Simulation summary

## monoclinic SnRhS₄ (space group C2/m, monoclinic)
r2SCAN+rVV10 results
mean imaginary part of the interband dielectric function from 800 to 2500 nm: 10

## trigonal ordered Sr₀.₅Ca₀.₅MgIn (space group P3̄m1, trigonal)
r²SCAN results
mean imaginary part of the interband dielectric function from 800 to 2500 nm: 30

## monoclinic Al₁₃Ru₄ (space group C2/m, monoclinic)
r²SCAN results
mean imaginary part of the interband dielectric function from 800 to 2500 nm: 14

## monoclinic Sc₆Sb₂As₃Te (space group C2/m, monoclinic)
r²SCAN results
mean imaginary part of the interband dielectric function from 800 to 2500 nm: 8.4